Simulation summary

formula & system & theory & result \\
\hline
SiH$_3$N(CH$_3$)$_2$ surface species on the silicon termination of C54-TiSi$_2$(111) with C$_6$H$_6$ preadsorbed at an areal density of 1.7 nm⁻² & 1.82 nm² cell & rev-vdW-DF2 & minimum adsorbate–surface N–Si distance 1.98 Å; shortest bond between an Si atom of the adsorbate and an Si atom of the surface 2.56 Å; minimum adsorbate–surface Si–Ti distance 2.63 Å; minimum adsorbate–surface H–Ti distance 1.82 Å; adsorbate C–N bond length 1.48 Å; adsorbate N–Si bond length 1.90 Å \\
adsorbed CH$_3$N(CH$_3$)CH$_2$CHN(CH$_3$)CH$_3$ on Co/Si-terminated CoSi$_2$(110) & - & rev-vdW-DF2 & minimum adsorbate–surface N–Si distance 2.12 Å; minimum adsorbate–surface C–Si distance 1.96 Å; minimum adsorbate–surface N–Co distance 2.25 Å; longest C-N bond length in the adsorbate 1.49 Å; adsorbate C–C bond length 1.53 Å \\